First-principles data

low-cristobalite SiO2(101) (single-silanol coverage: 4.9 nm⁻²), band of the bend of OH bonded to Si (the highest in wavenumber of 3 such; one mode per cell) at the reacting site after the step O-H* + SiMe2(NMe2)2 → O-SiMe(NMe2)2* + CH4, cell area 1.6 nm²; PBEsol (remark: not checked against measurements; the product may have lower forms; rough, from few k-points); per-cell infrared absorption intensity summed over x and y in the surface plane 27 km/mol